Calculated properties

[LAK ΔSCF on r²SCAN geometries] amorphous In-Ga-Zn oxide (In:Ga:Zn = 1:3:6), Zn atom (with a share of the trapped electrons; neighbours O at 2.01, 2.16 and 2.20 Å; nearest metal Zn at 2.39 Å; 2.74 Å from the defect) at interstitial H (charge -1; as a hydroxyl; nearest metals Zn at 2.3 Å, Zn at 2.5 Å, Ga at 2.6 Å, Ga at 2.6 Å and Zn at 2.7 Å) (remark: not checked against measurements; a learned potential made the glass; it may ionize in a larger cell; metals trap two of the electrons, and in HSE06 such forms are almost never as stable as charge +1; without the cell's charged background, about 0.2 eV higher per unit of positive charge): core-level Zn 2p binding-energy shift (relative to its element's mean in the defect-free film) = -0.13 eV
[r²SCAN ΔSCF] amorphous In-Ga-Zn-O (In:Ga:Zn = 2:2:1), Zn atom (neighbours O at 1.85, 1.93, 2.03 and 2.15 Å; nearest metal Ga at 2.71 Å; 2.89 Å from the defect) at interstitial H (charge +1; as a hydroxyl; nearest metals In at 2.7 Å, Zn at 2.9 Å, In at 3.0 Å, Zn at 3.0 Å and In at 3.0 Å) (remark: not checked against measurements; a learned potential made the glass; includes a lasting rearrangement of the glass; without the cell's charged background, about 0.2 eV higher per unit of positive charge): core-level Zn 2p binding-energy shift (relative to its element's mean in the defect-free film) = 0.45 eV
[LAK ΔSCF on r²SCAN geometries] amorphous indium zinc oxide with an atomic In:Zn ratio of 1:2, Zn atom (neighbours O at 1.99, 2.00 and 2.00 Å; H at 1.74 Å; nearest metal Zn at 2.91 Å; 1.74 Å from the defect) at an O vacancy holding one H (charge +1; as H on metal; the missing O was bonded to 2 In and 2 Zn; nearest metals Zn at 1.9 Å, In at 2.1 Å, In at 2.2 Å, Zn at 2.7 Å and Zn at 3.4 Å) (remark: not checked against measurements; a learned potential made the glass; includes a lasting rearrangement of the glass; without the cell's charged background, about 0.2 eV higher per unit of positive charge): core-level Zn 2p binding-energy shift (relative to its element's mean in the defect-free film) = 0.18 eV
[HSE06 ΔSCF] amorphous InGaZnO4 with an amorphous Al2O3 overlayer, Zn atom (bonded to 5 O at 1.94 to 2.29 Å; 3.4 Å from the defect's centre; 0.5 Å into the amorphous InGaZnO4 from the interface) at C on O's site with added H (charge +5; 2.7 Å into the amorphous InGaZnO4 from the interface) in a stack (remark: atoms' shifts narrowly missed their lab check; one small model of the interface; includes a wider rearrangement of the stack; atoms move off their sites): core-level Zn 2p binding-energy shift (relative to the mean line inside the amorphous InGaZnO4 without the defect) = 1.68 eV
[r²SCAN ΔSCF] amorphous In-Ga-Zn-O (In:Ga:Zn = 5:1:6), nearest metal to an H on metal at an O vacancy holding two H (charge 0) (remark: not checked against measurements; a learned potential made the glass; some sites include a lasting rearrangement of the glass): core-level Zn 2p binding-energy shift (relative to its element's mean in the defect-free film, mean over 6 sites where that is Zn) = 0.09 eV, core-level Zn 2p binding-energy shift (relative to its element's mean in the defect-free film, lowest of 6 sites where that is Zn) = -0.14 eV, core-level Zn 2p binding-energy shift (relative to its element's mean in the defect-free film, highest of 6 sites where that is Zn) = 0.37 eV, scatter (1σ) of the core-level Zn 2p binding-energy shift (over 6 sites where that is Zn) = 0.19 eV, core-level Zn 2p binding-energy shift (relative to its element's mean in the defect-free film, mean over the 3 sites where it's bonded to 3 O and 1 H) = 0.26 eV, core-level Zn 2p binding-energy shift (relative to its element's mean in the defect-free film, mean over the 3 sites where it's bonded to 4 O and 1 H) = -0.07 eV
[r²SCAN ΔSCF] zinc-blende ZnSe (space group F-43m), interstitial H, charge -1, atom: Zn with 1 H at 1.75 Å, 4 Se at 2.46 to 2.90 Å and 1 Zn at 2.95 Å, 1.8 Å from the defect (remark: such values missed their lab check, which had only other elements): core-level Zn 2p binding-energy shift (relative to the perfect crystal) = -0.75 eV, initial-state part of the Zn 2p shift (relative to the perfect crystal) = -0.74 eV, final-state (screening) part of the Zn 2p shift (relative to the perfect crystal) = -0.01 eV
[r²SCAN ΔSCF] amorphous indium zinc oxide with an atomic In:Zn ratio of 2:1, Zn atom (neighbours O at 1.94, 1.96, 2.00 and 2.03 Å; nearest metal Zn at 2.74 Å), defect-free, quenched sample 8 (remark: not checked against measurements; a learned potential made the glass): core-level Zn 2p binding-energy shift (relative to its element's mean in the defect-free film) = -0.47 eV
[r²SCAN ΔSCF on HSE06 geometries] amorphous SiO2 on amorphous InGaZnO4 (model 2), Zn atom (bonded to 3 O at 1.90 to 2.11 Å and 1 N at 1.96 Å; bonded to the added N; 1.3 Å into the amorphous InGaZnO4 from the interface) at an O vacancy with added N (charge +1; 2.2 Å into the amorphous InGaZnO4 from the interface) in a stack (remark: atoms' shifts narrowly missed their lab check; one small model of the interface; includes a wider rearrangement of the stack; atoms move off their sites): core-level Zn 2p binding-energy shift (relative to the mean line inside the amorphous InGaZnO4 without the defect) = 0.51 eV
[LAK ΔSCF on r²SCAN geometries] amorphous In-Ga-Zn oxide (In:Ga:Zn = 2:1:3), nearest metal to an H on metal at an O vacancy holding one H (charge -1; with two electrons trapped on metals) (remark: not checked against measurements; a learned potential made the glass; without the cell's charged background, about 0.2 eV higher per unit of positive charge; most sites may ionize in a larger cell; some sites aren't minima in HSE06; some sites include a lasting rearrangement of the glass; most sites are probably less stable than at charge +1): core-level Zn 2p binding-energy shift (relative to its element's mean in the defect-free film, mean over the 3 sites where it's bonded to 4 O and 1 H) = -0.07 eV
[r²SCAN ΔSCF] amorphous indium zinc oxide with an atomic In:Zn ratio of 1:1, Zn atom (neighbours O at 1.91, 1.95 and 1.99 Å; H at 1.64 Å; nearest metal Zn at 2.62 Å; 1.64 Å from the defect) at interstitial H (charge -1; as H on metal; nearest metals Zn at 1.6 Å, Zn at 1.7 Å, In at 3.3 Å, Zn at 3.5 Å and In at 3.6 Å) (remark: not checked against measurements; a learned potential made the glass; usually not the lowest form at this charge; without the cell's charged background, about 0.2 eV higher per unit of positive charge): core-level Zn 2p binding-energy shift (relative to its element's mean in the defect-free film) = -0.40 eV
[LAK ΔSCF on r²SCAN geometries] amorphous In-Ga-Zn-O (In:Ga:Zn = 2:1:1), Zn atom (neighbours O at 1.94, 2.05, 2.16 and 2.19 Å; H at 1.66 Å; nearest metal In at 3.09 Å; 1.66 Å from the defect) at an O vacancy holding one H (charge -1; as H on metal; the missing O was bonded to 1 In, 1 Ga and 1 Zn; nearest metals Ga at 1.5 Å, In at 1.8 Å, Zn at 2.1 Å, In at 3.6 Å and In at 3.6 Å) (remark: not checked against measurements; a learned potential made the glass; it may ionize in a larger cell; metals trap two of the electrons, and in HSE06 such forms are almost never as stable as charge +1; without the cell's charged background, about 0.2 eV higher per unit of positive charge): core-level Zn 2p binding-energy shift (relative to its element's mean in the defect-free film) = -0.18 eV
[r²SCAN ΔSCF] amorphous In-Ga-Zn-O (In:Ga:Zn = 2:1:2), Zn atom (neighbours O at 1.88, 1.92, 2.00 and 2.06 Å; nearest metal Zn at 3.00 Å; 3.07 Å from the defect) at interstitial H (charge +1; as a hydroxyl; nearest metals Zn at 2.3 Å, Ga at 2.5 Å, Zn at 2.5 Å, In at 2.7 Å and Ga at 2.9 Å) (remark: not checked against measurements; a learned potential made the glass; without the cell's charged background, about 0.2 eV higher per unit of positive charge): core-level Zn 2p binding-energy shift (relative to its element's mean in the defect-free film) = -0.11 eV
[r²SCAN ΔSCF] amorphous gallium zinc oxide with an atomic Ga:Zn ratio of 2:1, Zn atom (with a share of the trapped electrons; neighbours O at 1.95, 1.98 and 2.06 Å; nearest metal Ga at 2.31 Å; 2.45 Å from the defect) at interstitial H (charge -1; as a hydroxyl; nearest metals Zn at 2.2 Å, Zn at 2.5 Å, Ga at 2.5 Å, Ga at 2.7 Å and Ga at 2.7 Å) (remark: not checked against measurements; a learned potential made the glass; the structure isn't a minimum in HSE06; metals trap two of the electrons; includes a lasting rearrangement of the glass; without the cell's charged background, about 0.2 eV higher per unit of positive charge): core-level Zn 2p binding-energy shift (relative to its element's mean in the defect-free film) = -0.40 eV
[r²SCAN ΔSCF] amorphous gallium zinc oxide with an atomic Ga:Zn ratio of 1:5, Zn atom (with a share of the trapped electrons; neighbours O at 1.99, 1.99 and 2.00 Å; nearest metal Ga at 2.38 Å; 2.64 Å from the defect) at an O vacancy holding one H (charge -1; as H on metal; the missing O was bonded to 1 Ga and 3 Zn; nearest metals Ga at 1.7 Å, Zn at 1.8 Å, Zn at 2.3 Å, Zn at 2.6 Å and Zn at 3.1 Å) (remark: not checked against measurements; a learned potential made the glass; it may ionize in a larger cell; metals trap two of the electrons, and in HSE06 such forms are almost never as stable as charge +1; without the cell's charged background, about 0.2 eV higher per unit of positive charge): core-level Zn 2p binding-energy shift (relative to its element's mean in the defect-free film) = -0.51 eV
[HSE06 ΔSCF on r²SCAN geometries] amorphous In-Ga-Zn-O (In:Ga:Zn = 1:3:2), Zn atom (neighbours O at 1.96, 2.07 and 2.23 Å; H at 1.56 Å; nearest metal Zn at 2.79 Å; 1.56 Å from the defect) at interstitial H (charge -1; as H on metal; nearest metals Zn at 1.6 Å, Ga at 1.9 Å, Ga at 2.7 Å, Zn at 2.7 Å and Zn at 3.6 Å) (remark: not checked against measurements; a learned potential made the glass; usually not the lowest form at this charge; without the cell's charged background, about 0.2 eV higher per unit of positive charge): core-level Zn 2p binding-energy shift (relative to its element's mean in the defect-free film) = 0.13 eV
[r²SCAN ΔSCF] amorphous indium zinc oxide with an atomic In:Zn ratio of 1:5, Zn atom (neighbours O at 1.92, 1.95 and 1.98 Å; H at 1.76 Å; nearest metal Zn at 2.73 Å; 1.76 Å from the defect) at an O vacancy holding one H (charge +1; as H on metal; the missing O was bonded to 4 Zn; nearest metals Zn at 1.9 Å, Zn at 2.0 Å, Zn at 2.0 Å, Zn at 2.6 Å and In at 3.0 Å) (remark: not checked against measurements; a learned potential made the glass; without the cell's charged background, about 0.2 eV higher per unit of positive charge): core-level Zn 2p binding-energy shift (relative to its element's mean in the defect-free film) = 0.36 eV